CaZrAs₂O₈ in No. 12 by r2SCAN → 44 component of the elastic stiffness tensor in Voigt notation 56.6 GPa, 55 component of the elastic stiffness tensor in Voigt notation 48.8 GPa, 66 component of the elastic stiffness tensor in Voigt notation 30.3 GPa, 15 component of the elastic stiffness tensor in Voigt notation 22.2 GPa, 25 component of the elastic stiffness tensor in Voigt notation 17.9 GPa, 35 component of the elastic stiffness tensor in Voigt notation 7.4 GPa
Ga₃RhRu₂Zr₃ in No. 189 by r2SCAN → 11 component of the elastic stiffness tensor in Voigt notation 244 GPa, 12 component of the elastic stiffness tensor in Voigt notation 125 GPa, 13 component of the elastic stiffness tensor in Voigt notation 146 GPa, 33 component of the elastic stiffness tensor in Voigt notation 174 GPa, 44 component of the elastic stiffness tensor in Voigt notation 73.0 GPa
GaPtCaSr in No. 38 by r2SCAN → 44 component of the elastic stiffness tensor in Voigt notation 23.9 GPa, 55 component of the elastic stiffness tensor in Voigt notation 20.0 GPa, 66 component of the elastic stiffness tensor in Voigt notation 18.6 GPa
NiSc₂B₆ in No. 55 by r2SCAN → 11 component of the elastic stiffness tensor in Voigt notation 525 GPa, 12 component of the elastic stiffness tensor in Voigt notation 97.9 GPa, 13 component of the elastic stiffness tensor in Voigt notation 72.1 GPa, 22 component of the elastic stiffness tensor in Voigt notation 515 GPa, 23 component of the elastic stiffness tensor in Voigt notation 75.6 GPa, 33 component of the elastic stiffness tensor in Voigt notation 376 GPa
Ca2OsH6 in Fm-3m by r2SCAN → 11 component of the elastic stiffness tensor in Voigt notation 133 GPa, 12 component of the elastic stiffness tensor in Voigt notation 28.6 GPa, 44 component of the elastic stiffness tensor in Voigt notation 40.8 GPa
platinum digermanide (PtGe₂) in No. 14 by r2SCAN → 11 component of the elastic stiffness tensor in Voigt notation 171 GPa, 12 component of the elastic stiffness tensor in Voigt notation 120 GPa, 13 component of the elastic stiffness tensor in Voigt notation 78.4 GPa, 22 component of the elastic stiffness tensor in Voigt notation 194 GPa, 23 component of the elastic stiffness tensor in Voigt notation 104 GPa, 33 component of the elastic stiffness tensor in Voigt notation 168 GPa
Ca2AuZn in P21/m by r2SCAN → 44 component of the elastic stiffness tensor in Voigt notation 22.7 GPa, 55 component of the elastic stiffness tensor in Voigt notation 14.3 GPa, 66 component of the elastic stiffness tensor in Voigt notation 20.2 GPa, 15 component of the elastic stiffness tensor in Voigt notation 1.2 GPa, 25 component of the elastic stiffness tensor in Voigt notation -0.4 GPa, 35 component of the elastic stiffness tensor in Voigt notation 4.1 GPa
Ga₂Ag₈Mg in No. 12 by r2SCAN → 46 component of the elastic stiffness tensor in Voigt notation -3.9 GPa